DFT results

GaAl4As5 [Cm] was studied in r2SCAN+D4+SOC (remark: doubtful), where its mean electron effective mass equals 0.33 electron masses.
Ba3Y2S6 [I4/mmm] was studied in DFT (r2SCAN), where its mean electron effective mass equals 1.01 electron masses.
Ca2MgSe3 [P-3m1] was studied in DFT (r2SCAN), where its mean electron effective mass equals 0.43 electron masses.
Li6As2O6SeS [R3] was studied in hybrid DFT (HSE06), where its mean electron effective mass equals 0.91 electron masses.
Within DFT (LDA), ZnIn2S2Se2 [C2] is found to have a mean electron effective mass of 0.13 electron masses.
BaSrSi4 [F-43m] was studied in hybrid DFT (HSE06), where its mean electron effective mass equals 0.18 electron masses.
Within PBEsol+D3(BJ)-ATM, K4TeSe [P4/mmm] is found to have a mean electron effective mass of 0.31 electron masses.
CsRbLi4Sb2 [Pmm2] was studied in DFT-PBEsol, where its mean electron effective mass equals 0.23 electron masses.
Within HISS, MgHg6Te7 [R3m] is found to have a mean electron effective mass of 0.04 electron masses.
Within r2SCAN+rVV10, LiSc2NbO6 [R3] (remark: doubtful) is found to have a mean electron effective mass of 2.38 electron masses.
Within WC, CsKPt3Se4 [Fmm2] (remark: doubtful) is found to have a mean electron effective mass of 0.73 electron masses.
Within DFT (r2SCAN), Y2Sc2AlN5 [R-3m] is found to have a mean electron effective mass of 0.28 electron masses.